Computed values

We ran PBE0-D3(BJ) on r2SCAN+rVV10 geometries on one He atom in amorphous CaMgSi₂O₆ network (at one cell's bottleneck, in a ring of 3 Ca, 1 Mg, 2 Si and 6 O atoms, centred 1.56 Å from the nearest atom of the undisturbed glass, closest contact He to O 2.15 Å) (remark: not checked against measurements; a learned potential made the glass; bonds of the glass change) and found that its ETS − E_gas for permeation (TS: highest point of the easiest path through the glass, gas: free-gas reference state) is 0.86 eV and its ETS − E_min for diffusion (TS: highest point of the easiest path through the glass, min: lowest-energy site) is 0.92 eV. When one H2 molecule in amorphous In2O3 (at one cell's bottleneck, in a ring of 4 In and 4 O atoms, centred 1.74 Å from the nearest atom of the undisturbed glass, closest contact H to O 1.67 Å) is calculated with rev-vdW-DF2 on r2SCAN+rVV10 geometries (remark: not checked against measurements; a learned potential made the glass; bonds of the glass change; for the intact gas, which may also react with the glass), the ETS − E_gas for permeation (TS: highest point of the easiest path through the glass, gas: free-gas reference state) is 2.07 eV and the ETS − E_min for diffusion (TS: highest point of the easiest path through the glass, min: lowest-energy site) is 2.09 eV. When one Cl2 molecule in amorphous SiO2 of ordinary density, built by bond switching (at one cell's bottleneck, in a ring of 8 Si and 8 O atoms, centred 2.41 Å from the nearest atom of the undisturbed glass, closest contact Cl to O 2.65 Å) is calculated with r2SCAN on r2SCAN+rVV10 geometries (remark: not checked against measurements; the glass is a bond-switching model), the ETS − E_gas for permeation (TS: highest point of the easiest path through the glass, gas: free-gas reference state) is 2.06 eV and the ETS − E_min for diffusion (TS: highest point of the easiest path through the glass, min: lowest-energy site) is 1.88 eV. We ran PBE0-D3(BJ) on r2SCAN+rVV10 geometries on one N2 molecule in amorphous Zr₂Al₂O₇ network (at one cell's bottleneck, in a ring of 1 Al, 3 Zr and 4 O atoms, centred 1.84 Å from the nearest atom of the undisturbed glass, closest contact N to O 2.18 Å) (remark: not checked against measurements; a learned potential made the glass; bonds of the glass change; for the intact gas, which may also react with the glass; the gas is partly an ion, which semilocal DFT favours; the barrier is only a lower bound for its path; a lower path may be missing) and found that its ETS − E_gas for permeation (TS: highest point of the easiest path through the glass, gas: free-gas reference state) is 5.03 eV and its ETS − E_min for diffusion (TS: highest point of the easiest path through the glass, min: lowest-energy site) is 3.75 eV. We ran r2SCAN on r2SCAN+rVV10 geometries on one H2O molecule in amorphous Na₂Si₂O₅ network (at one cell's bottleneck, in a ring of 4 Na, 2 Si and 6 O atoms, centred 1.45 Å from the nearest atom of the undisturbed glass, closest contact H to O 1.53 Å) (remark: not checked against measurements; a learned potential made the glass; bonds of the glass change; for the intact gas, which may also react with the glass; a lower path may be missing) and found that its ETS − E_gas for permeation (TS: highest point of the easiest path through the glass, gas: free-gas reference state) is -0.15 eV and its ETS − E_min for diffusion (TS: highest point of the easiest path through the glass, min: lowest-energy site) is 1.00 eV. When one HCl molecule in amorphous GeSe2 (at one cell's bottleneck, centred 2.19 Å from the nearest atom of the undisturbed glass, closest contact H to Se 2.04 Å) is calculated with rev-vdW-DF2 on r2SCAN+rVV10 geometries (remark: not checked against measurements; a learned potential made the glass), the ETS − E_gas for permeation (TS: highest point of the easiest path through the glass, gas: free-gas reference state) is 0.38 eV and the ETS − E_min for diffusion (TS: highest point of the easiest path through the glass, min: lowest-energy site) is 0.86 eV. We ran r2SCAN+rVV10 on one triplet O2 molecule in amorphous HfAl₂O₅ network (at one cell's bottleneck, in a ring of 6 Al, 1 Hf and 7 O atoms, centred 1.85 Å from the nearest atom of the undisturbed glass, closest contact O to O 2.13 Å) (remark: not checked against measurements; a learned potential made the glass; bonds of the glass change; the search can miss sites where the gas takes an electron or reacts; for the intact gas, which may also react with the glass; the gas is partly an ion, which semilocal DFT favours; some of the gas's spin passes to the glass; one of the path's saddles is unconfirmed, so the barrier may be too low; a lower path may be missing) and found that its ETS − E_gas for permeation (TS: highest point of the easiest path through the glass, gas: free-gas reference state) is 4.64 eV, its ETS − E_min for diffusion (TS: highest point of the easiest path through the glass, min: lowest-energy site) is 3.12 eV and its ZPE-corrected minus uncorrected permeation barrier is 0.05 eV. We ran r2SCAN+rVV10 on one Kr atom in organosilicate glass (SiCOH) with one methyl group to each Si (modelled as Si22C22O33H66) (at one cell's bottleneck, centred 1.68 Å from the nearest atom of the undisturbed glass, closest contact Kr to H 2.71 Å) (remark: not checked against measurements; the glass is a bond-switching model; the gas only turns or shifts at the saddle; the top is approximate, as no saddle converged) and found that its ETS − E_gas for permeation (TS: highest point of the easiest path through the glass, gas: free-gas reference state) is 0.36 eV, its ETS − E_min for diffusion (TS: highest point of the easiest path through the glass, min: lowest-energy site) is 0.58 eV and its ZPE-corrected minus uncorrected permeation barrier is 0.01 eV. When one He atom in amorphous LaAlO₃ network (at one cell's bottleneck, in a ring of 2 Al, 2 La and 4 O atoms, centred 1.83 Å from the nearest atom of the undisturbed glass, closest contact He to O 2.09 Å) is calculated with r2SCAN+rVV10 (remark: not checked against measurements; a learned potential made the glass; the top is approximate, as no saddle converged), the ETS − E_gas for permeation (TS: highest point of the easiest path through the glass, gas: free-gas reference state) is 1.41 eV, the ETS − E_min for diffusion (TS: highest point of the easiest path through the glass, min: lowest-energy site) is 1.24 eV and the ZPE-corrected minus uncorrected permeation barrier is 0.07 eV. We ran r2SCAN on r2SCAN+rVV10 geometries on one HF molecule in amorphous GeS₂ network (closest guest–host pair H···S at 2.02 Å, in one cell's bottleneck centred 2.37 Å from the nearest atom of the glass without the guest) (remark: not checked against measurements; a learned potential made the glass) and found that its ETS − E_gas for permeation (TS: highest point of the easiest path through the glass, gas: free-gas reference state) is 0.03 eV and its ETS − E_min for diffusion (TS: highest point of the easiest path through the glass, min: lowest-energy site) is 0.38 eV. When one Kr atom in a-Si:H with 10 at.% H (H₁₂Si₁₀₈ model) (at one cell's bottleneck, in a ring of 11 Si atoms, centred 0.69 Å from the nearest atom of the undisturbed glass, closest contact Kr to H 2.38 Å) is calculated with rev-vdW-DF2 on r2SCAN+rVV10 geometries (remark: not checked against measurements; a learned potential made the glass), the ETS − E_gas for permeation (TS: highest point of the easiest path through the glass, gas: free-gas reference state) is 3.46 eV and the ETS − E_min for diffusion (TS: highest point of the easiest path through the glass, min: lowest-energy site) is 2.69 eV. We ran r2SCAN+rVV10 on one triplet O2 molecule in amorphous SnO₂ network (at one cell's bottleneck, in a ring of 5 Sn and 5 O atoms, centred 1.43 Å from the nearest atom of the undisturbed glass, closest contact O to O 2.15 Å) (remark: not checked against measurements; a learned potential made the glass; the search can miss sites where the gas takes an electron or reacts) and found that its ETS − E_gas for permeation (TS: highest point of the easiest path through the glass, gas: free-gas reference state) is 2.83 eV, its ETS − E_min for diffusion (TS: highest point of the easiest path through the glass, min: lowest-energy site) is 2.21 eV and its ZPE-corrected minus uncorrected permeation barrier is 0.05 eV.